DFT (r2SCAN) run on low-density amorphous InGaZnO₄ (5.24 g/cm³), Zn atom (neighbours O at 1.86, 1.87 and 2.04 Å; nearest metal Zn at 3.18 Å; 3.69 Å from the defect) at interstitial H (charge +1; as a hydroxyl; nearest metals Zn at 2.4 Å, Zn at 2.4 Å, In at 2.7 Å, In at 2.7 Å and In at 2.7 Å) (remark: such values missed their lab check; a learned potential made the glass) finished: QCC C_Q for Zn-67 = 48.3 MHz, EFG tensor asymmetry = 0.65
scalar-relativistic PBE0 run on free pair of neutral calcium and tellurium atoms, for the lowest-energy unrestricted determinant found (remark: unlike r2SCAN's) finished: net unpaired electron count at an internuclear distance of 0.35 Å = 0.00, net unpaired electron count at an internuclear distance of 1.4 Å = 0.00
hybrid DFT (HSE06) run on interstitial H near the interface of Al2O3 on As-terminated In0.5Ga0.5As(001), 9.2 Å into the In0.5Ga0.5As from interface 1, the upper As-terminated (001) face of In0.5Ga0.5As against Al2O3, bonded to 1 As + 1 In at charge +1, bonded to 1 Ga at charge -1 (remark: one site in one model; one charge is only metastable; its depth differs with its charge; this method missed its lab check; includes rebonding) finished: mass-weighted displacement ΔQ between charge states +1 and -1 = 12.1 amu^½ Å
rev-vdW-DF2 run on MoH2Cp2 adsorbed on Mo/N-terminated β-Mo2N(001) finished: ΔZPE of adsorption = -0.15 eV, adsorbate net charge from Bader charge analysis = -1.16 e, ΔWF on adsorption, 1.62 nm² per adsorbate = -0.52 eV, harmonic ν_max of the adsorbate = 3155 1/cm
rev-vdW-DF2 run on CCN* on Si-terminated NbSi₂(101̄2) (remark: this method missed its lab check; the surface itself rearranges) finished: formation energy E_f with respect to gaseous CH₄, NH₃ and H₂ = 2.96 eV
DFT (r2SCAN) run on cubic GaP (F4̄3m), 90° Shockley partials, Burgers vector 1/6⟨112⟩, line along ⟨110⟩, glide plane (111), core structure: glide set, with the single-period reconstruction, dipole array with cores 19 Å apart (remark: not checked against measurements; the cell has little or no gap, so it may not be converged) finished: d_min(Ga-P) at the P core = 2.30 Å, max. Ga-P bond length, P core = 2.51 Å, length of the P-P bond at the P dislocation core = 2.26 Å
PBE0-D3(BJ) run on gaseous Si(CH3)3(N(C(CH3)(NCH(CH3)2))(CH(CH3)2)) finished: electric dipole moment = 2.30 D, E_HOMO = -6.06 eV, calculated HOMO–LUMO separation = 5.75 eV, zero-point energy = 937.0 kJ/mol, standard molar entropy at 298 K = 592 J/(mol K)
scalar-relativistic CCSD(T) run on free pair of neutral strontium and rhodium atoms, ΔE = E_pair − ΣE_atom, lowest electronic state identified (remark: not checked against measurements) finished: interaction energy ΔE_int at 0.45 Å = 3487.3 eV, interaction energy ΔE_int at 0.5 Å = 2502.9 eV, interaction energy ΔE_int at 0.6 Å = 1402.8 eV, interaction energy ΔE_int at 0.7 Å = 843.2 eV, interaction energy ΔE_int at 0.8 Å = 515.1 eV, interaction energy ΔE_int at 0.9 Å = 310.8 eV
ωB97M-V//ωB97X-D3(BJ) run on reactant complex of the gas-phase oxygen transfer RhCl(CO)2 + N2O → RhOCl(CO)2 + N2, singlet spin state (remark: not checked against measurements) finished: ΔH_298 with respect to the isolated reactants = -60.4 kJ/mol
a mean-field microkinetic model on optB88-vdW//rev-vdW-DF2 (worse than guessing on published processes) run on ruthenium thermal ALD on the Ru(0001) surface by alternating Ru(TMM)(CO)₃ and H₂O pulses, doses: 10 Pa for 2 s then 100 Pa for 10 s, with 5 s purges, tmm: trimethylenemethane (remark: this model missed its lab check; the model has no sink for the precursor's carbon, so any that stays limits growth; no growth of Ru, with solid C favoured; that may be false, as this functional puts deposition too far uphill) finished: net growth per cycle (GPC) of Ru at 100 °C = 0.00 atoms/nm²
HSE06 on r2SCAN geometries run on SnO2 (P42/mnm) with Sb on 4.17% of the Sn sites (1.1×10²¹ cm⁻³), periodic array of neutral dopants, at the undoped r2SCAN lattice, no spin-orbit coupling (remark: this method missed its lab check; the Fermi level is uncertain) finished: Fermi energy measured from the top of the valence band = 3.939 eV, upward shift of the absorption onset energy = 1.303 eV
hybrid DFT (HSE06) run on SiO₂/Si(001) stack (structure 2), Si atom (bonded to 3 O at 1.62 to 1.64 Å and 1 Si at 2.41 Å; 0.2 Å into the Si from the interface) in a stack (remark: one small model of the interface) finished: Si IAO charge (ground state) = 1.45 e
PBEsol ΔSCF on HSE06 geometries run on a-HfO₂/a-SiO₂ stack, Hf atom (bonded to 5 O at 1.94 to 2.19 Å and 1 F at 2.33 Å; bonded to the added F; 1.4 Å into the amorphous HfO2 from the interface) at an O vacancy with added F (charge +1; 0.1 Å into the amorphous HfO2 from the interface) in a stack (remark: atoms' shifts narrowly missed their lab check; one small model of the interface; the frozen core made Hf's shifts 21% too large in test molecules) finished: Hf 4f core-level shift with respect to the mean binding energy in the interior of a-HfO₂ without the defect = 0.29 eV, initial-state Hf 4f CLS vs. the mean line of the defect-free a-HfO₂ interior = 0.11 eV, Hf 4f final-state shift, referenced to the mean peak position in the interior of the pristine amorphous HfO₂ = 0.18 eV
transition-state theory with Eckart tunneling on r2SCAN-D4//ωB97X-D3(BJ) run on gas-phase abstraction Ir(MeCp)(chd) + H → Ir(cyclo[CH2CHCHCHCHCH])(MeCp) + H2, chd: 1,3-cyclohexadiene (remark: not checked against measurements) finished: log10(k∞/cm³ molecule⁻¹ s⁻¹) at 100 °C = -9.6, log10(k∞/cm³ molecule⁻¹ s⁻¹) at 200 °C = -9.8, log10(k∞/cm³ molecule⁻¹ s⁻¹) at 300 °C = -9.9, log10(k∞/cm³ molecule⁻¹ s⁻¹) at 400 °C = -10.0
DFT (r2SCAN) run on interstitial hydrogen in amorphous indium gallium zinc oxide (In:Ga:Zn = 1:2:1), 171-atom supercell, sample 8 (remark: a learned potential made the glass; not checked against measurements) finished: mean ΔE over all O sites (reference: most stable form found), charge +1 = 1.08 eV, energy standard deviation across all O sites, charge +1 = 0.40 eV
r2SCAN on r2SCAN+rVV10 geometries run on Mo(110) surface with a 1/2 ML (2×1) oxygen overlayer in threefold sites, surface Mo atom (bonded to O, H and 10 Mo; 1.2 Å below the adsorbate-free surface's top heavy atom; one of 2 alike) beside reacted SiH3(NMe2) (split into C2H8NSi (on Mo and O) and H (on Mo)), surface concentration Γ = 0.89 nm⁻² (remark: other products may be lower) finished: ground-state QTAIM charge of Mo = 0.46 e, QTAIM charge of Mo in the presence of the core hole, including the hole's charge = 0.01 e
scalar-relativistic PBE0 run on free pair of neutral gallium and hafnium atoms, ΔE = E_pair − ΣE_atom, lowest electronic state identified (remark: not checked against measurements; lacks spin-orbit coupling, which matters here) finished: interaction energy ΔE_int at 1 Å = 167.0 eV, interaction energy ΔE_int at 1.1 Å = 105.9 eV, interaction energy ΔE_int at 1.2 Å = 68.01 eV, interaction energy ΔE_int at 1.3 Å = 44.02 eV, interaction energy ΔE_int at 1.4 Å = 28.58 eV, interaction energy ΔE_int at 1.5 Å = 18.59 eV
hybrid DFT (HSE06) run on diamond cubic Si (Fd-3m), vacancy of Si next to interstitial Li, charge +1, spin 1, about Cs symmetry, nucleus: Si with 4 Si at 2.36 to 2.38 Å, 6.86 Å from the atom with the most spin (remark: the isotropic part lacks core polarization) finished: isotropic part of the ²⁹Si hyperfine tensor = -10.1 MHz, ²⁹Si anisotropic HFCC A_aniso (A∥ = A_iso + 2A_aniso) = -2.52 MHz
BEEF-vdW on rev-vdW-DF2 geometries run on clean Cu(100) single-crystal surface, ordered monolayer of the thiol C2H6S (R-SH → RS* + ½ H2, R = ethyl) (remark: this kind of calculation missed its lab check; without the metal adatoms that real thiolates bind) finished: grafting density giving the lowest per-molecule energy (of 3.94, 4.51 and 5.26) = 4.51 molecules/nm²
r2SCAN+rVV10 run on Pca2₁ ZrO₂ with 3.12% Ba on cation sites, compensated by vacancies on 1.56% of O sites, (111) growth plane, 0% biaxial strain, disorder represented by a single quasi-random Zr₃₁BaO₆₃ supercell (remark: not checked against measurements) finished: unit-cell edge length a = 5.291 Å, b-axis length = 5.063 Å, unit-cell dimension along the c axis = 5.106 Å
rev-vdW-DF2 run on B adsorbed on Si-terminated TaSi₂(101̄2), lowest-energy site at a coverage of 1.0 B/nm² finished: lowest of the three vibrational frequencies of B (host atoms fixed) = 364 1/cm, ν_mid(B) (middle of 3 modes, fixed host) = 556 1/cm, B vib. freq. (fixed host, max. of 3 modes) = 637 1/cm
B3LYP-D4/C-PCM with no outer waters run on aqueous HP2O7³⁻, singlet, protonated at phosphoryl O; ligand, in any protonation state: pyrophosphate finished: internuclear distance between the most positively charged H and the O bonded to it = 0.971 Å, zero-point energy = 102.8 kJ/mol
PW6B95-D3(BJ)//ωB97X-D3(BJ) run on gas-phase ligand exchange Ni(CH2CHCH2)Cp + SiH3N(CH3)2 → Ni(N(CH3)2)Cp + SiH3CH2CHCH2 (remark: not checked against measurements; spin-contaminated; part of the path wasn't followed, so the barrier may be higher) finished: enthalpy barrier at 298 K for the singlet channel relative to the free reactants = 123.8 kJ/mol
HSE06 (partly with r2SCAN force constants) + T-matrix and Boltzmann transport run on beta-Si₃N₄, Feᵢ center, isotropic average, defect density 1e20 cm-3, +1 charge state, 3 unpaired spins, electron-phonon scattering not included (remark: the same calculation in r2SCAN missed its lab check on dopants that give free carriers; the defect's scattering is probably a little low; leaves out scattering by the defect's spin or reorientation; this method makes the pure crystal's conductivity far too high) finished: increase in inverse thermal conductivity at 300 K = 2.0 m K/kW